Formula & Symmetry & Method & ΔHf [eV/atom] \\
\hline
GdFeAl4 & Pmma & DFT (r2SCAN) & -0.38 \\